First-principles data

At the r2SCAN+rVV10 level, the N2O/Si(100) adsorption system, bare p(2×2) substrate with buckled dimers (coverage 0.85 per nm², reacted: split into N2 (unbound) and O (on Si), 1 N-O bond opened) (remark: this method missed its lab check; other products may be lower) shows a reactive adsorption energy from the gas (negative if exothermic) of -4.30 eV.